rhombohedral ScTlSe2 in #166 (temperature: 600, bands: hse06, carriers: electrons, doping: 19) was studied in AMSET without the carriers' screening of phonons (r2SCAN's bands fitted to HSE06's, with spin-orbit coupling), where its Seebeck coefficient with 10¹⁹ electrons per cm³ at 600 K by AMSET equals -474 μV/K.